At the DFT-r2SCAN level, Ir2GeSi (space group P21/c) shows a bare plasma frequency ω<sub>pl</sub> of 3.83 eV, a v<sub>F</sub>,rms of 4.63 ×10⁵ m/s, an interconnect figure of merit ρλ of 16.6 ×10⁻¹⁶ Ω m², a minimum plasma frequency of 2.58 eV, a ħω_p (max) of 5.52 eV and a ρλ product along the best axis of 8.95 ×10⁻¹⁶ Ω m².
At the DFT-r2SCAN level, Rh<sub>3</sub>La<sub>2</sub>Si (space group R-3m) shows an average net Bader charge per La atom of 1.31 e, an average net Bader charge per Rh atom of -0.86 e and an average net Bader charge per Si atom of -0.05 e.
At the r2SCAN+rVV10 level, MnRb<sub>6</sub>Se<sub>4</sub> (space group P6<sub>3</sub>mc) shows a Mn-site V<sub>zz</sub> of 0.22 ×10²¹ V/m², an EFG asymmetry parameter η at the Mn site of 0.02, an absolute value of eQV_zz/h at the manganese nucleus of 1.72 MHz and a highest NQR transition frequency for Mn of 0.515 MHz.
According to r2SCAN+rVV10, C<sub>16</sub>H<sub>24</sub>AgKN<sub>4</sub>O<sub>12</sub> (space group I4/m) has an occupation n_3p per K atom of 6.0, a centroid of the occupied K 3p PDOS (E<sub>VBM</sub> = 0) of -11.38 eV, an occupation n_4d per Ag atom of 9.2, a centroid of the occupied Ag 4d PDOS (E<sub>VBM</sub> = 0) of -4.36 eV, an occupation n_2p per C atom of 2.5 and a centroid of the occupied C 2p PDOS (E<sub>VBM</sub> = 0) of -4.93 eV.